Calculated properties

Compound & Symmetry & Functional & Nearest neighbours (Ti–Pt) [Å] & Nearest neighbours (Sc–Sc) [Å] \\
\hline
ScTi4Pt5 & P4/mmm & r2SCAN meta-GGA & 2.76 & 2.85 \\